{"formula": "amorphous InGaZnO4", "case": "In atom (neighbours O at 2.06, 2.10, 2.18, 2.22 and 2.26 Å; nearest metal Zn at 3.11 Å; 4.61 Å from the defect) at an O vacancy (charge +1; the missing O was bonded to 3 In and 1 Zn; nearest metals Zn at 1.8 Å, In at 2.0 Å, In at 2.3 Å, In at 2.5 Å and Ga at 3.6 Å)", "xc": "LAK on r2SCAN geometries", "remark": "not checked against measurements; a learned potential made the glass; the isotropic part lacks core polarization; this form is never the stable one in HSE06", "isotropic ¹¹⁵In hyperfine coupling [MHz]": 133, "principal ¹¹⁵In hyperfine value (smallest in size) [MHz]": 129, "principal ¹¹⁵In hyperfine value (middle in size) [MHz]": 130, "principal ¹¹⁵In hyperfine value (largest in size) [MHz]": 139}